Computed values

perovskite SrTiO3 with 7 Ba for Sr in 8 formula units, one quasi-random cell, stress-free / LDA (remark: not checked against measurements) / ΔE vs. 0.125 SrTiO3 (perovskite) + 0.875 BaTiO3 (perovskite) 9.2 meV per formula unit